Simulation summary

Ba₃Sc₂HfO₉ in P3̄m1 was studied in vdW-DF-cx, where its formation energy from the elements equals -3.43 eV per atom.
Within r²SCAN, Mg₂Co₂Sn in P4/mbm is found to have a near-Fermi-level density of states (DOS, window half-width ≈ 0.2 eV) of 0.703 states/eV per atom, a spin polarization near the Fermi level of -49.82 % and a maximum spin magnetic moment on a single atom of 1.408 Bohr magnetons.
Within GGA-PBEsol, Sc₃Cd₂In in P4/mmm is found to have an elastic stiffness coefficient c33 of 87.35 GPa, an elastic stiffness coefficient c44 of 65.49 GPa and a Poisson's ratio ν_H in the Hill approximation of 0.318.
Within HSE06+D3, C₂H₃AuClN in P2₁/m (under 0.5 GPa) is found to have an average electron effective mass of 1.05 m0.
Within r²SCAN, Pt₂CoSi in Fmmm is found to have a net spin moment of 0.42 Bohr magnetons per atom.
Within DFT-LDA, SrPdNiAl5 in Imm2 is found to have a near-Fermi-level density of states (DOS, window half-width ≈ 0.2 eV) of 0.334 states/eV per atom.
Within rVV10, Ge₂H₄O₂SSe in Pc (under 3 GPa) is found to have a hole conductivity effective mass (directional harmonic mean) of 0.989 m0.
Within HISS+SOC, C₂H₄N₂Se₂ in P2₁/c is found to have a computed E_g of 2.89 eV.